DFT results

At the r2SCAN level, PaZr (space group Pmmn, no. 59) shows a shear modulus μ of 45 GPa and an E of 117 GPa.

At the r2SCAN+U+rVV10 level, Mn3(SeO3)4 (space group P-1, no. 2) shows a shear modulus μ of 16 GPa and an E of 41 GPa.

At the r2SCAN+U level, spinel CdCo2O4 shows a shear modulus μ of 62 GPa and an E of 170 GPa.

At the r2SCAN level, Na2PdSe2 (space group Cmc21, no. 36) shows a shear modulus μ of 15 GPa and an E of 39 GPa.

At the r2SCAN+rVV10 level, Hg3In2Se6 (space group R3, no. 146) shows a shear modulus μ of 13 GPa and an E of 34 GPa.

According to r2SCAN, CuZn2GaS4 (space group I-42m) has a shear modulus μ of 37 GPa and an E of 97 GPa.

At the r2SCAN level, LiSc3S4 (space group Cmmm, no. 65) shows a shear modulus μ of 60 GPa and an E of 146 GPa.

According to r2SCAN, AgC3N4H2 (space group Pna21, no. 33) has a shear modulus μ of 7 GPa and an E of 19 GPa.

According to r2SCAN+U, Li2MnF6 (space group P42/mnm, no. 136) has a shear modulus μ of 33 GPa and an E of 84 GPa.

According to r2SCAN, ordered SrIn0.5Al1.5 (space group Cm, no. 8) has a shear modulus μ of 33 GPa and an E of 80 GPa.

At the r2SCAN+rVV10 level, In4SbTe3 (space group Pm-3m, no. 221) shows a shear modulus μ of 25 GPa and an E of 65 GPa.

According to r2SCAN, orthorhombic PtGe has a shear modulus μ of 63 GPa and an E of 167 GPa.

At the r2SCAN level, Cr3Si-type Nb3Rh shows a shear modulus μ of 94 GPa and an E of 247 GPa.

At the r2SCAN level, Ti3TaCo8 (space group R3m, no. 160) shows a shear modulus μ of 80 GPa and an E of 212 GPa.

At the r2SCAN+rVV10 level, CuBC4N4 (space group P-43m, no. 215) shows a shear modulus μ of 6 GPa and an E of 18 GPa.

According to r2SCAN+rVV10, LaRuSi (space group P4/nmm, no. 129) has a shear modulus μ of 41 GPa and an E of 105 GPa.